Rb2SiF6 [Immm] by r²SCAN => net magnetization 0.00 μB per atom
orthorhombic BaSi2 [Pnma] by LAK => net magnetization 0.00 μB per atom
tetragonal Ba$_4$MnFeWSbO$_{12}$ [P4$_2$mc] by r²SCAN => net magnetization 0.00 μB per atom
Zr3O7 [P-1] by r²SCAN+rVV10 => net magnetization 0.00 μB per atom
Mn2InTiTe5 [P3] by r²SCAN+rVV10 (remark: the magnetic order is undecided) => net magnetization 0.16 μB per atom
monoclinic strontium cobalt iron nitride (Sr$_4$CoFeN$_4$) [P2$_1$/m] by r²SCAN (remark: the magnetic order is undecided) => net magnetization 0.00 μB per atom
orthorhombic yttrium rhodium germanide (YRhGe) [Pnma] by r²SCAN+rVV10 => net magnetization 0.00 μB per atom
CuV2O5 [Pmmn] by r²SCAN+U => net magnetization 0.00 μB per atom
tetragonal chromium germanide (Cr$_7$Ge) [P-4m2] by r²SCAN => net magnetization 0.26 μB per atom
tetragonal lithium barium bismuth oxide (LiBa$_2$BiO) [P4/mmm] by r²SCAN+rVV10 => net magnetization 0.00 μB per atom
Ca4TiO5 [C2/m] by r²SCAN => net magnetization 0.00 μB per atom
Li2Mn2GeO5 [Imm2] by r²SCAN => net magnetization 0.00 μB per atom
orthorhombic strontium nickel oxide (Sr$_4$NiO$_5$) [Pmmn] by r²SCAN+U => net magnetization 0.00 μB per atom
orthorhombic Ba$_{11}$Ir$_3$O$_{18}$(O$_2$)$_2$ [C222$_1$] by r²SCAN => net magnetization 0.00 μB per atom
monoclinic Gd2O3 [C2/m] by r²SCAN => net magnetization 0.00 μB per atom
Mo2Re2H3 [P-3m1] by r²SCAN => net magnetization 0.00 μB per atom
orthorhombic beryllium manganese fluoride (BeMnF$_6$) [Imm2] by r²SCAN => net magnetization 0.00 μB per atom
tetragonal beryllium phosphide (BeP) [P4$_2$/mnm] by r²SCAN+rVV10 => net magnetization 0.00 μB per atom
hexagonal calcium gallium phosphide (CaGa$_2$P$_2$) [P6$_3$/mmc] by r²SCAN => net magnetization 0.00 μB per atom
monoclinic aluminum oxide (Al$_2$O$_3$) [P2/m] by r²SCAN => net magnetization 0.00 μB per atom
tetragonal cobalt tantalum oxide (CoTa$_2$O$_6$) [P4$_2$/mnm] by r²SCAN+U => net magnetization 0.00 μB per atom
monoclinic Ti$_2$SiN$_4$ [Pm] by r²SCAN => net magnetization 0.00 μB per atom
defect stannite ZnGa2Se4 [I-42m] by HSE06 => net magnetization 0.00 μB per atom
CsNaMn2P2 [P4/nmm] by r²SCAN+rVV10 => net magnetization 0.00 μB per atom
orthorhombic manganese thorium nitride (MnTh$_2$N$_3$) [Immm] by r²SCAN => net magnetization 0.00 μB per atom
orthorhombic LiCa$_5$CoPd$_3$N$_2$ [Pmm2] by r²SCAN => net magnetization 0.00 μB per atom
triclinic nickel zirconium oxide (Ni$_2$ZrO$_4$) [P1] by r²SCAN+U => net magnetization 0.05 μB per atom
triclinic lutetium tin oxide (Lu$_2$SnO$_4$) [P-1] by r²SCAN+rVV10 => net magnetization 0.00 μB per atom
CoSnNbO6 [P21212] by r²SCAN+U+rVV10 => net magnetization 0.00 μB per atom
rhombohedral sodium gallium chromium oxide (Na$_7$GaCr$_{10}$O$_{20}$) [R3m] by r²SCAN+U => net magnetization 0.00 μB per atom
MgB8H6 [C2/m] by r²SCAN => net magnetization 0.00 μB per atom
orthorhombic calcium magnesium oxide (Ca$_2$MgO$_3$) [Immm] by r²SCAN => net magnetization 0.00 μB per atom